| Formula | Symmetry | Method | Remark | Magnetic moment [μB/atom] |
|---|---|---|---|---|
| ordered BaZr0.75Ti0.25O3 | I4mm, tetragonal | r²SCAN | - | 0.0 |
| La2Zn2O5 | Pnma, orthorhombic | r²SCAN+U | - | 0.0 |
| Ru2Nb3O10 | P42/mnm, tetragonal | r²SCANh | - | 0.1 |
| Pt3Bi4Te2 | P31m, trigonal | r²SCAN+rVV10 | - | 0.0 |
| CaTmAu2 | Fm-3m, cubic | MS2 | 4f moments left out | 0.0 |
| Rb8Mo3O12(AsO4) | P-1 | r²SCAN+U | the magnetic order is undecided | 0.0 |
| Zr2InCBi | P-3m1, trigonal | r²SCAN+rVV10 | - | 0.0 |
| RaPdSi | P213, cubic | PBEsol | - | 0.0 |